Calculated properties

| Crystal | Space group | Case | Theory | Computed band gap [eV] | experiment |
|---|---|---|---|---|---|
| high-temperature clinoenstatite (MgSiO3) | C2/c | (001) surface, 9.9 Å film | HSE06@PBE | 4.77 | bulk MgSiO3 (enstatite, Pbca): band gap = 8.8 eV (300 K, normal-incidence specular reflectance) |